Computed values

Compound	Space group	Case	Functional	Remark	Result	expt.
BaRuRhP2	I-4m2	neutral B interstitial, 25-atom cell	DFT-r2SCAN	-	average DOS within approximately ±0.4 eV of the Fermi level 0.300 states/eV per atom	-
rhombohedral GaV2C	R3m, rhombohedral	-	DFT-r2SCAN	-	computed E_gap 0.00 eV	-
rhombohedral MnPbMg2O6	R3, rhombohedral	Bi replacing Pb, 1 in every 4 substituted	PBEsol+DMFT	-	long-time d-shell moment in the paramagnet (maximum over sites) 2.977 Bohr magnetons; largest unscreened (instantaneous) d-shell local moment 3.182 Bohr magnetons	-
monoclinic Ga6PAs5	C2, monoclinic	neutral Cu at an interstitial site, 36-atom supercell, elemental reference states	vdW-DF3-opt1	doubtful: it includes the strain energy of another functional's geometry	formation energy 2.05 eV	-
triclinic Zn4Hg2S3Se3	P1, triclinic	P replacing S (site 2 of 3), 1 in every 6 substituted	r²SCAN+SOC	doubtful: it includes the strain energy of another functional's geometry	ΔE_sub 1.80 eV	-
MoRu2Ni	-	(100) film, about 8 Å thick ({11-20} on the underlying hexagonal axes), with Co for the outermost Ni	DFT-r2SCAN	-	net magnetic moment μ 0.21 μB/atom	-
tetragonal trititanium aluminide(100)	I4/mmm, tetragonal	thickness t = 3.9 Å	HSE12s	-	computed E_gap 0.00 eV	bulk Ti3Al (P63/mmc): band gap 0 eV (metallic, no gap)
RhCu4	I4/m	-	BEEF-vdW	-	average DOS within approximately ±0.4 eV of the Fermi level 0.586 states/eV per atom	-